Calculated properties

gas-phase reaction SnH3(tBu) → SnH4 + Me2C=CH2 by transition-state theory on r²SCAN-D4//PBE0-D3(BJ) (remark: not checked against measurements) -> log10 of the high-pressure rate constant in s⁻¹ (200 °C) -22.0, log10 of the high-pressure rate constant in s⁻¹ (300 °C) -15.8, log10 of the high-pressure rate constant in s⁻¹ (400 °C) -11.4
InGaZnO4 (P2/m), vacancy of In, with its cations ordered, on the In site with 6 O neighbours at a mean 2.19 Å, net spin 1 μB at charge 0 and 2 μB at charge -1, in a metastable form at charge 0 by DD-r²SCAN (remark: may be a broken-symmetry spin state; one charge is never the lowest (negative U); such values missed their lab check) -> vertical emission energy if radiative (electron capture at charge 0) 1.39 eV, vertical photoionization energy (hole release from charge 0) 2.69 eV
wz-AlN:Sr,Ti with 4.17% Sr and 4.17% Ti as percentages of all cation sites, fully relaxed Al44Sr2Ti2N48 supercell, one special quasi-random structure by HSE06 hybrid DFT (remark: this method missed its lab check) -> computed band gap (counting any defect levels) 4.0 eV
Ti (P63/mmc, No. 194), randomly distributed Al_Ti substitutional defects, N_defects/N_sites = 12.0/100 by r²SCAN on PBEsol geometries -> rough share of the projected density of states at the Fermi level (on Ti) 100 %, rough share of the projected density of states at the Fermi level (on Al) 0.0 %
CH2 adsorbate on the clean (111) surface of copper, molecularly adsorbed at 1.14 per nm² by r²SCAN+rVV10 -> shortest bond from adsorbate C to surface Cu 1.96 Å, largest change in C-H bond length on adsorption 0.029 Å
otherwise Cl-covered Si(001)-2×1, reaction AlCl3(g) → AlCl2* + Cl* (dissociative adsorption) at the two atoms of one dimer (bare Si and bare Si), 2.36 nm² cell by HSE06-D3(BJ)//r²SCAN+rVV10 with a ωB97M-V cluster correction (remark: not checked against measurements) -> adsorption energy before reaction (negative if bound) -2.03 eV, reaction energy (from the separated reactants to the product) -2.03 eV
isolated Na atom dissolved interstitially in a-C:H (H atomic fraction 36%), q = +1, cell-to-cell mean by r2SCAN meta-GGA (remark: the glass is a bond-switching model) -> Bader charge of Na (at the transition state of migration) 0.89 e, net spin moment (at the transition state of migration) 0 μB, distance from Na to its nearest atom (at the transition state of migration) 2.02 Å, strain energy of the glass (at the transition state of migration) 0.26 eV
amorphous multicomponent oxide with In, Ga and Zn cations in a mole ratio of 4:1:1, O atom (bonded to 2 In and 1 Zn; 2.73 Å from the defect) at an O vacancy holding one H (charge +1; as H on metal; the missing O was bonded to 3 In and 1 Zn; nearest metals In at 2.0 Å, In at 2.2 Å, Zn at 2.3 Å, In at 2.4 Å and Zn at 3.2 Å) by LAK on r²SCAN geometries (remark: such values missed their lab check; a learned potential made the glass) -> quadrupole coupling C_Q of ¹⁷O 4.79 MHz
zinc-blende Si0.5Ge0.5 (F-43m, No. 216), point defect Mn_Si, ordered alloy, total magnetic moment 4 μB for q = -1 and 5 μB for q = -2 by r2SCAN meta-GGA (remark: such barriers missed their lab check, and real ones can be far lower) -> classical capture barrier from the configuration-coordinate curves (electron capture at charge -1) 0.02 eV, Marcus capture barrier (electron capture at charge -1) 0.02 eV, Marcus capture barrier (hole capture at charge -2) 1.23 eV
non-crystalline SiO2 with 4.1 surface OH groups per square nanometer, reaction C2H6ClOSi* + H* → C2H7ClOSi at a full inhibitor layer of dichlorodimethylsilane (bound by SiMe2Cl2 + H* → SiC2H6Cl* + HCl; 2.8 per nm²), surface cell area 1.45 nm² by transition-state theory on r²SCAN+rVV10 (remark: this method missed its lab check on layers' densities and losses; one patch of a glass that a learned potential made; the slab has a lower form) -> log10 of the rate constant of desorption of the gaseous product in s⁻¹ (250 °C) 12.4
Si2ON2 (Cmc21), Pd on Si's site by DD-RSH-CAM (remark: a further charge may be stable; the carriers may be the host's own; a charge may not be stable) -> highest stable charge 2 e
monoclinic HfO2, point defect W_Hf, total magnetization (μB): 2 for q = -2, 1 for q = -3, metastable minimum for q = -3 by DD-r²SCAN + one-dimensional multiphonon theory with HSE06 coupling (remark: one charge is never the lowest (negative U); the same atoms are lower as another defect; such values missed their lab check badly, and real capture can be far faster) -> direct multiphonon capture cross-section at 300 K (electron capture at charge -2) 4.1e-20 cm²
4H-SiC(0001), with one OH on each top Si atom, reaction O-H* + SiMe3(NMe2) → O-SiMe3* + HNMe2 (SiMe3(NMe2) = (dimethylamino)trimethylsilane), 0.98 nm² cell, gas at 10 Pa by transition-state theory on r²SCAN+rVV10 (remark: this method missed its lab check on sticking probabilities; a higher saddle may lie on the way; on the hexagonally stacked one of this polytype's two terraces) -> Arrhenius activation energy of the reaction from the adsorbed state (250 °C) 1.70 eV, log10 of the prefactor of the reaction from the adsorbed state in s⁻¹ (250 °C) 8.6, log10 of the rate constant of the reaction from the adsorbed state in s⁻¹ (250 °C) -7.8, log10 of the reverse rate constant in s⁻¹ (250 °C) -8.5, log10 of the reaction probability per collision (250 °C) -20.5
the gas-phase reaction HfCl3(OiPr) → HfHCl3 + Me2CO by transition-state theory on ωB97M(2)//ωB97M-V (remark: not checked against measurements; the saddle lies below the separated products) -> log10 of the high-pressure rate constant in s⁻¹ (200 °C) -10.4, log10 of the high-pressure rate constant in s⁻¹ (300 °C) -5.4, log10 of the high-pressure rate constant in s⁻¹ (400 °C) -2.5
aqueous cleavage of the Ge-O bond of Ge(OH)3-OSiH3 (a cluster model of SiGe's oxide) by two HF, 3 extra explicit H2O, [preassociated etchant] = 1 M, associative mechanism by ωB97M-V/C-PCM//B3LYP-D4 (remark: this method missed its lab check) -> Gibbs energy of the reactant complex relative to the separated reactants (25 °C) 38.5 kJ/mol, Gibbs energy of the first transition state relative to the separated reactants (Ge-F forms and H transfer, 25 °C) 44.6 kJ/mol, Gibbs energy of the first intermediate relative to the separated reactants (adduct, 25 °C) 24.3 kJ/mol, Gibbs energy of the second transition state relative to the separated reactants (2 H transfers, 25 °C) 29.5 kJ/mol, Gibbs energy of the second intermediate relative to the separated reactants (adduct, 25 °C) 1.6 kJ/mol, Gibbs energy of the third transition state relative to the separated reactants (Ge-F forms and H transfer, 25 °C) 46.1 kJ/mol
gas-phase electron-impact dissociative ionization CoI(CO) + e⁻ → I⁺ + Co(CO) + 2e⁻ by PBE0-D3(BJ)//ωB97X-D3(BJ) (remark: not checked against measurements; includes a large, rough spin-orbit shift) -> thermochemical threshold energy at 0 K 13.96 eV
Si27C18O45H54 model of organosilicate glass (SiCOH) with a methyl-to-silicon ratio of 2:3, reaction Si-O + CH3OH → Si-OCH3 + H-O of one molecule with one Si-O bond, prior to gas exposure, at one typical 1.62 Å bond between the Si to be attacked (bound to 4 O) and the leaving O (bound to 2 Si, bond angle 139°) by r²SCAN+rVV10 (remark: the glass is a bond-switching model) -> Bader charge of the attacked Si 3.26 e, Bader charge of the leaving O -1.65 e
gaseous Cu(OH)(dmap)⁺, triplet, cation of: (1-dimethylamino-2-propoxo)(hydroxo)copper by ωB97X-D3(BJ) (remark: a ground state's spin is unsure; the ion is at best metastable) -> zero-point energy 5.049 eV
a-InGaZnO (In:Ga:Zn = 2:3:1) with one O atom replaced by F, O site, originally CN = 4 with r(Ga–O) = 1.94, 2.06 Å and r(In–O) = 2.23, 2.37 Å by HISS (remark: a learned potential made the glass; not checked against measurements; one site in one model) -> transition level below conduction band (+1/-1) -0.65 eV
gas-phase dissociative ionization e⁻ + GaH(NMe2) → GaH⁺ + NMe2 + 2 e⁻ by r²SCAN-D4//ωB97X-D3(BJ) (remark: not checked against measurements) -> thermochemical threshold energy at 0 K 10.04 eV
fluorite CaF2, point defect B_i by DD-RSH-CAM (remark: a lower state may be missing; the host's gap may be too wide; this method missed its lab check) -> transition level above valence band (-1/-3) 11.74 eV, transition level below conduction band (-1/-3) 1.60 eV
reaction Ru(EtCp)* → Ru* + (EtCp)* on Ru(0001) by optB88-vdW//rev-vdW-DF2 (remark: the same calculation in rev-vdW-DF2 missed its lab check; DFT didn't follow the whole path) -> activation barrier from the adsorbed reactant 1.08 eV
reaction Rh(C2H4)2(Cp)* + H* → Rh(C2H4)2* + CpH* on Al/Rh-terminated RhAl(110) by harmonic transition-state theory on r²SCAN+rVV10//rev-vdW-DF2 (remark: the same calculation in rev-vdW-DF2 missed its lab check on barriers; the path may rise further; only an estimate, as no saddle converged) -> log10 of the forward rate constant in s⁻¹ (200 °C, per site at unit coverages) -0.1, log10 of the forward rate constant in s⁻¹ (300 °C, per site at unit coverages) 2.1, log10 of the forward rate constant in s⁻¹ (400 °C, per site at unit coverages) 3.7, log10 of the backward rate constant in s⁻¹ (300 °C, per site at unit coverages) -11.2
amorphous Al2O3 with 7.2 OH per nm², reaction C5HF6O2* + H* → Hhfac at a full inhibitor layer of hexafluoroacetylacetone (enol) (bound by Hhfac + OH* → C5HO2F6* + H2O; 2.7 per nm²), 1.11 nm² cell by ωB97M-V//r²SCAN+rVV10 (remark: r2SCAN+rVV10 missed its lab check on layers' densities and losses; one patch of a glass that a learned potential made; the slab has a lower form) -> activation barrier 1.19 eV, reaction energy (to the adsorbed products) 1.07 eV, reaction energy (to the separated products) 2.05 eV, desorption energy of the gaseous product 0.98 eV